First-principles data

Rb3NiO2, (100)-oriented film, thickness ~9 Å, Na replacing the outermost Rb atoms; HISS; net magnetization 0.2 Bohr magnetons per atom
NiCu (R-3m), (10-11) surface, 8.5 Å film; HSE06; net magnetization 0.4 Bohr magnetons per atom